Computed values

Calculations on Bi substituting for Co in RbCoCl3 (P63/mmc) (1 in 6) with DFT-HSE06 yield a near-Fermi-level density of states (DOS, window half-width ≈ 0.4 eV) of 0.089 states/eV per atom, a spin polarization near E_F of -100 %, a cell spin magnetic moment of 14 Bohr magnetons and a maximum spin magnetic moment on a single atom of 2.634 Bohr magnetons. Calculations on the point defect V_B⁰ (site 5 of 6) in B₃P₂Sb (P3m1) (cell size N_atoms = 48) with DFT-PBEsol (remark: doubtful) yield a cell spin magnetic moment of 0.250 Bohr magnetons and a maximum spin magnetic moment on a single atom of 0.039 Bohr magnetons.